Calculated properties

amorphous HfO2 with 6.7 OH per nm², reaction MoO2Cl2 → MoO2Cl* + Cl* at a full inhibitor layer of 3-hexyne (bound by hexyne + H* → C6H11*; 2.5 per nm²), 1.19 nm² cell, gas at 10 Pa by transition-state theory on rev-vdW-DF2//r2SCAN+rVV10 (remark: not checked against measurements; from a constrained structure, not a true saddle; one patch of a glass that a learned potential made; the true top may be higher; with estimated vibrations) → log10 of the rate constant from the adsorbed state in s⁻¹ at 400 °C 11.0
clean Cu(111) surface, reaction Hf(OtBu)4 → Hf(OtBu)3* + OtBu* (Hf(OtBu)4 = tetrakis(tert-butoxo)hafnium) at a full inhibitor layer of acetylacetone (enol) (bound by Hacac → C5H7O2* + ½ H2; 2.7 per nm²), 1.48 nm² cell, gas at 10 Pa by transition-state theory on optB88-vdW//r2SCAN+rVV10 (remark: not checked against measurements; an unconfirmed saddle; the inhibitors move aside, over an unknown barrier; with estimated vibrations) → log10 of the rate constant from the adsorbed state in s⁻¹ at 250 °C -4.0
a-SiO2 with an OH site density of 4.1 sites/nm², reaction O-[C4H12NSi]* + Hf(NMe2)4 → O-Hf(NMe2)3* + [C4H12NSi]NMe2 (Hf(NMe2)4 = tetrakis(dimethylamido)hafnium) at a full inhibitor layer of bis(dimethylamino)dimethylsilane (bound by SiMe2(NMe2)2 + H* → SiC4H12N* + C2H7N; 2.1 per nm²), 1.45 nm² cell, gas at 10 Pa by transition-state theory on HSE06-D3(BJ)//r2SCAN+rVV10 (remark: not checked against measurements; one patch of a glass that a learned potential made; the slab has a lower form; with estimated vibrations) → log10 of the rate constant from the adsorbed state in s⁻¹ at 250 °C -10.2
bare W(110), reaction Hf(OtBu)4 → Hf(OtBu)3* + OtBu* (Hf(OtBu)4 = tetrakis(tert-butoxo)hafnium) at a full inhibitor layer of 3-hexyne (bound by hexyne → C6H9* + ½ H2; 3.4 per nm²), 1.48 nm² cell, gas at 10 Pa by transition-state theory on optB88-vdW//r2SCAN+rVV10 (remark: not checked against measurements; a surface atom is drawn up, over an unknown barrier; from a constrained structure, not a true saddle; with estimated vibrations) → log10 of the rate constant from the adsorbed state in s⁻¹ at 250 °C -40.2
clean Ru(0001) surface, reaction RuCp2 → C10H9Ru* + H* (by C-H scission; RuCp2 = bis(cyclopentadienyl)ruthenium) at a full inhibitor layer of acetic acid (bound by AcOH → C2H3O2* + ½ H2; 7.6 per nm²), 1.57 nm² cell, gas at 10 Pa by transition-state theory on optB88-vdW//r2SCAN+rVV10 (remark: not checked against measurements; from a constrained structure, not a true saddle; the inhibitors move aside, over an unknown barrier; with estimated vibrations) → log10 of the rate constant from the adsorbed state in s⁻¹ at 250 °C -49.7
clean Mo(110) surface, reaction EtSH → SEt* + H* (by S-H scission; EtSH = ethanethiol), 1.12 nm² cell, gas at 10 Pa by transition-state theory on rev-vdW-DF2//r2SCAN+rVV10 (remark: this method missed its lab check on sticking probabilities; with estimated vibrations) → log10 of the rate constant from the adsorbed state in s⁻¹ at 250 °C 11.6
TiN(111), with a full layer of O in the places of the next N, and H on one O in three, reaction O-H* + HfCpCl3 → O-HfCl3* + CpH (HfCpCl3 = trichloro(cyclopentadienyl)hafnium), 0.93 nm² cell, gas at 10 Pa by transition-state theory on rev-vdW-DF2//r2SCAN+rVV10 (remark: this method missed its lab check on sticking probabilities; with estimated vibrations) → log10 of the rate constant from the adsorbed state in s⁻¹ at 250 °C 4.0
a-Al2O3 with an OH site density of 7.2 sites/nm², reaction O-H* + WF6 → O-WF5* + HF at a full inhibitor layer of bis(dimethylamino)dimethylsilane (bound by SiMe2(NMe2)2 + H* → SiC4H12N* + C2H7N; 1.8 per nm²), 1.11 nm² cell, gas at 10 Pa by transition-state theory on rev-vdW-DF2//r2SCAN+rVV10 (remark: not checked against measurements; from a constrained structure, not a true saddle; one patch of a glass that a learned potential made; the slab has a lower form; the top may be a constrained point on the way into the layer; with estimated vibrations) → log10 of the rate constant from the adsorbed state in s⁻¹ at 400 °C 7.4
amorphous Si3N4 with 4.3 NH2 and 4.3 NH per nm², reaction [C2F3O2]* + MoO2Cl2 → Cl* + [C2F3O2]MoO2Cl at a full inhibitor layer of CF3COOH (bound by CF3COOH + NH2* → C2O2F3* + NH3; 3.4 per nm²), 1.16 nm² cell, gas at 10 Pa by transition-state theory on optB88-vdW//r2SCAN+rVV10 (remark: not checked against measurements; its edge-sharing tetrahedra may be unusually reactive; one patch of a glass that a learned potential made; the slab has a lower form; with estimated vibrations) → log10 of the rate constant from the adsorbed state in s⁻¹ at 400 °C -2.7
Cu2O(100) with 5.6 bridging OH per nm² (a model of copper's native oxide), reaction Ru(tmm)(CO)3 → Ru(tmm)(CO)2* + CO (Ru(tmm)(CO)3 = tricarbonyl(trimethylenemethane)ruthenium) at a full inhibitor layer of acetylacetone (enol) (bound by Hacac + OH* → C5H7O2* + H2O; 2.8 per nm²), 1.43 nm² cell, gas at 10 Pa by transition-state theory on optB88-vdW//r2SCAN+rVV10 (remark: not checked against measurements; a higher saddle may lie on the way; from a constrained structure, not a true saddle; the constraint may raise the top; with estimated vibrations) → log10 of the rate constant from the adsorbed state in s⁻¹ at 250 °C -18.1
a-Ta2O5 with an OH site density of 4.7 sites/nm², reaction C4H12NSi* + H2 → C4H13NSi + H* at a full inhibitor layer of bis(dimethylamino)dimethylsilane (bound by SiMe2(NMe2)2 + H* → SiC4H12N* + C2H7N; 3.1 per nm²), 1.27 nm² cell, gas at 10 Pa by transition-state theory on rev-vdW-DF2//r2SCAN+rVV10 (remark: r2SCAN+rVV10 missed its lab check on layers' densities and losses; from a constrained structure, not a true saddle; one patch of a glass that a learned potential made; the slab has a lower form; with estimated vibrations) → log10 of the rate constant from the adsorbed state in s⁻¹ at 250 °C -13.7